| Crystal | Symmetry | Method | Result | experiment |
|---|---|---|---|---|
| W3NbC4 | P6_3/mmc | r2SCAN | density 13.59 g/cm³; cohesive energy 7.80 eV/atom; states at Fermi level 0.385 per eV per atom | - |
| Ta49Si23 | P422 | r2SCAN | density 13.58 g/cm³; energy above competing phases 34 meV/atom; cohesive energy 7.46 eV/atom; states at Fermi level 0.58 per eV per atom | - |
| MgCu2LiCs3Te4 | C2/m | r2SCAN+rVV10 | density 5.07 g/cm³; energy above competing phases 90 meV/atom; cohesive energy 3.08 eV/atom | - |
| Ni8Sr2Cs3Ge8 | P4/mmm | r2SCAN+rVV10 | density 5.51 g/cm³; energy above competing phases 168 meV/atom; cohesive energy 3.97 eV/atom; states at Fermi level 0.65 per eV per atom | - |
| La2PtAs2 | P63/mmc | r2SCAN+rVV10 | density 8.23 g/cm³; energy above competing phases 10 meV/atom; cohesive energy 5.73 eV/atom; states at Fermi level 0.14 per eV per atom | - |
| VCu3O4 | I-42m | r2SCAN+rVV10 | density 5.60 g/cm³; energy above competing phases 65 meV/atom; cohesive energy 4.94 eV/atom | - |
| Ni3Hg2Ga2 | I4/mmm | r2SCAN | density 11.80 g/cm³; energy above competing phases 135 meV/atom; cohesive energy 3.07 eV/atom; states at Fermi level 0.39 per eV per atom | - |
| WO3 | Pna2_1 | r2SCAN+U | density 6.37 g/cm³; energy above competing phases 10 meV/atom | WO3 (P21/c): density = 7.16 g/cm³ |
| Tl2Se2O7 | C2/c | r2SCAN+rVV10 | density 6.00 g/cm³; energy above competing phases 45 meV/atom; cohesive energy 3.55 eV/atom | - |
| GaMnN2 | Pna2_1 | r2SCAN | density 5.51 g/cm³; energy above competing phases 198 meV/atom; cohesive energy 4.33 eV/atom | - |
| Li9Ti20N30 | C2 | r2SCAN | density 4.27 g/cm³; energy above competing phases 58 meV/atom; cohesive energy 5.83 eV/atom; states at Fermi level 0.14 per eV per atom | - |
| Sn3In8Zn4MoP16 | P-4m2 | r2SCAN | density 4.62 g/cm³; energy above competing phases 73 meV/atom; cohesive energy 3.24 eV/atom | - |
| Ir3Ru2Sb5Te5 | Pc | r2SCAN+rVV10 | density 9.92 g/cm³; cohesive energy 4.61 eV/atom | - |
| ordered Cd0.0625Zn0.9375 | P-6m2 | r2SCAN+rVV10 | density 7.75 g/cm³; energy above competing phases 26 meV/atom; cohesive energy 1.63 eV/atom; states at Fermi level 0.19 per eV per atom | - |
| Ti4ON3 | R-3m | r2SCAN | density 5.41 g/cm³; energy above competing phases 30 meV/atom; cohesive energy 6.62 eV/atom; states at Fermi level 0.42 per eV per atom | - |
| W3TeSe5 | P-62m | r2SCAN+rVV10 | density 9.19 g/cm³; energy above competing phases 15 meV/atom; cohesive energy 5.09 eV/atom | - |
| Ir2SrSi2 | P4/nmm | r2SCAN | density 9.96 g/cm³; cohesive energy 5.96 eV/atom; states at Fermi level 0.403 per eV per atom | - |
| Be3N2 | Ia-3 | r2SCAN | density 2.74 g/cm³; cohesive energy 5.41 eV/atom | density = 2.709 g/cm³ (α, pycnometric) |
| Ba2Zn7(AsO4)6 | P-3 | r2SCAN | density 4.56 g/cm³; energy above competing phases 70 meV/atom; cohesive energy 4.26 eV/atom | - |
| NiCuZn2 | Pmmn | r2SCAN | density 8.76 g/cm³; energy above competing phases 13 meV/atom; cohesive energy 3.04 eV/atom; states at Fermi level 0.37 per eV per atom | - |
| Ta3Ti2LiN6 | P6_3/mcm | r2SCAN | density 10.30 g/cm³; cohesive energy 6.89 eV/atom; states at Fermi level 0.056 per eV per atom | - |
| SnPbO3 | R-3 | r2SCAN | density 7.13 g/cm³; energy above competing phases 20 meV/atom; cohesive energy 4.54 eV/atom | SnPbO3 (phase not stated): density = 8.1 g/cm³ |
| PbCu3TaHf3 | I4/mmm | r2SCAN | density 12.35 g/cm³; energy above competing phases 145 meV/atom; cohesive energy 5.21 eV/atom; states at Fermi level 0.52 per eV per atom | - |
| K8Cs3SbTe4 | I4/m | r2SCAN+rVV10 | density 3.05 g/cm³; energy above competing phases 23 meV/atom; cohesive energy 2.46 eV/atom | - |
| Nb2CuLi15O15 | C2/m | r2SCAN | density 3.21 g/cm³; cohesive energy 4.62 eV/atom | - |
| CoWSi | Ama2 | r2SCAN | density 12.50 g/cm³; cohesive energy 6.13 eV/atom; states at Fermi level 0.502 per eV per atom | - |
| GaEu3O | I4/mcm | r2SCAN | density 7.42 g/cm³; cohesive energy 3.91 eV/atom; states at Fermi level 1.16 per eV per atom | - |
| Pb4Ac3 | Cmcm | r2SCAN+rVV10 | density 10.08 g/cm³; energy above competing phases -17 meV/atom; cohesive energy 4.14 eV/atom; states at Fermi level 0.39 per eV per atom | - |
| beta-Nb2N | - | r2SCAN | density 8.21 g/cm³; energy above competing phases -149 meV/atom; cohesive energy 6.94 eV/atom; states at Fermi level 0.37 per eV per atom | Nb2N (hexagonal close-packed, P63/mmc): density = 8.08 g/cm³ (pycnometry) |
| Ba25Ra7O32 | P-6m2 | r2SCAN | density 6.83 g/cm³; energy above competing phases 16 meV/atom; cohesive energy 5.07 eV/atom | - |
| Ni2GaSb | Cmcm | r2SCAN | density 8.30 g/cm³; energy above competing phases 44 meV/atom; cohesive energy 3.96 eV/atom; states at Fermi level 0.55 per eV per atom | - |
| TaSiAs | P4/nmm | LDA | density 10.14 g/cm³; energy above competing phases -43 meV/atom; states at Fermi level 0.24 per eV per atom | - |